First-principles data

r2SCAN predicts that HfZr3C2Se2 (P3m1) has an interband contribution to ε2 at 3 eV of 7.8 and an interband contribution to ε2 at 5 eV of 11.
r2SCAN predicts that Co₂PtTi₂ (P4/mbm, tetragonal) has an interband contribution to ε2 at 0.5 eV of 91, an interband contribution to ε2 at 0.75 eV of 51, an interband contribution to ε2 at 1 eV of 40, an interband contribution to ε2 at 1.25 eV of 33, an interband contribution to ε2 at 1.5 eV of 30 and an interband contribution to ε2 at 2 eV of 24.
r2SCAN+rVV10 predicts that As₄La₅S (Immm, orthorhombic) has an interband contribution to ε2 at 3 eV of 7.0 and an interband contribution to ε2 at 5 eV of 7.2.
r2SCAN predicts that Ba2Pd2Zn3 (C2/m) has an interband contribution to ε2 at 0.5 eV of 44, an interband contribution to ε2 at 0.75 eV of 44, an interband contribution to ε2 at 1 eV of 39, an interband contribution to ε2 at 1.25 eV of 29, an interband contribution to ε2 at 1.5 eV of 19 and an interband contribution to ε2 at 2 eV of 12.